{"compound": "Sn substituting for Si at the (110) twin boundary in MnP-type NiSi", "system": "most stable site, one solute atom per 0.68 nm²", "method": "r²SCAN", "distance between the tin solute and its closest nickel neighbor [Å]": 2.44, "distance between the tin solute and its closest silicon neighbor [Å]": 2.75, "Bader charge on the Sn solute atom [e]": 0.56, "V_Vor(Sn solute) [Å^3]": 14.3}